{"formula": "Pt3Se2", "sg": "R32", "xc": "HSEsol", "remark": "without LO-TO splitting", "top zone-centre optical mode [cm-1]": 217}
{"formula": "Ag12NiIn3", "sg": "P4/mmm", "xc": "SevenNet-l3i5 (machine-learned potential)", "remark": "without LO-TO splitting", "top zone-centre optical mode [cm-1]": 170}
{"formula": "CaTiSiGeO7", "sg": "P1", "xc": "rigid-ion Morse (force field)", "remark": "without LO-TO splitting", "top zone-centre optical mode [cm-1]": 930}
{"formula": "SrCaLa2Ag2Se6", "sg": "Pm", "xc": "MACE-MPA-0 (machine-learned potential)", "remark": "without LO-TO splitting", "top zone-centre optical mode [cm-1]": 179}
{"formula": "C9H8INO2S", "sg": "P-1", "case": "at 1.5 gigapascals", "xc": "PET-MAD-S 1.6+D3(BJ) (machine-learned potential)", "remark": "without LO-TO splitting", "top zone-centre optical mode [cm-1]": 3154}
{"formula": "Ti5Ta", "sg": "P-62m", "xc": "EAM (force field)", "remark": "without LO-TO splitting", "top zone-centre optical mode [cm-1]": 278}
{"formula": "Zr2Pt6B", "sg": "Fm-3m", "xc": "hybrid DFT (HSE06)", "remark": "without LO-TO splitting", "top zone-centre optical mode [cm-1]": 498}
{"formula": "Al3NbO7", "sg": "Pnma", "xc": "MACE-MPA-0+D3(BJ) (machine-learned potential)", "remark": "without LO-TO splitting", "top zone-centre optical mode [cm-1]": 997}
{"formula": "IrNi2Cu2Al5", "sg": "P4mm", "xc": "DFT (PBEsol)", "remark": "without LO-TO splitting", "top zone-centre optical mode [cm-1]": 410}
{"formula": "SnGe3S4", "sg": "Pmmm", "xc": "DFT (PBEsol)", "remark": "without LO-TO splitting", "top zone-centre optical mode [cm-1]": 240}
{"formula": "Mo2S2SeTe", "sg": "P3m1", "case": "-2% biaxial strain in the (0001) plane", "xc": "r2SCAN+D3(BJ)", "remark": "without LO-TO splitting", "top zone-centre optical mode [cm-1]": 444}
{"formula": "Na2LaYS4", "sg": "I-4m2", "xc": "PET-MAD-S 1.6 (machine-learned potential)", "remark": "without LO-TO splitting", "top zone-centre optical mode [cm-1]": 249}
{"formula": "TaS2", "case": "2D form", "xc": "DFT-LDA", "remark": "without LO-TO splitting", "top zone-centre optical mode [cm-1]": 378}
{"formula": "V4MoIr5", "sg": "P4/mmm", "xc": "MACE-MPA-0 (machine-learned potential)", "remark": "without LO-TO splitting", "top zone-centre optical mode [cm-1]": 260}
{"formula": "La9Rh2Sn3", "sg": "P-3m1", "xc": "PET-OMat-S (machine-learned potential)", "remark": "without LO-TO splitting", "top zone-centre optical mode [cm-1]": 180}
{"formula": "In6Al2O", "sg": "Fm-3m", "xc": "DFT (PBEsol)", "remark": "without LO-TO splitting", "top zone-centre optical mode [cm-1]": 202}